Simulation summary

surface-bound TaHI₄ on aluminum-terminated Al₃Ta(110) by rev-vdW-DF2 → minimum adsorbate–surface Ta–Al distance 2.65 Å, shortest tantalum-tantalum bond from adsorbate to surface 2.88 Å, minimum adsorbate–surface H–Ta distance 1.85 Å, minimum adsorbate–surface I–Al distance 2.70 Å, intramolecular Ta–H bond length of the adsorbed species 1.88 Å, max. Ta-I bond length (adsorbate) 3.12 Å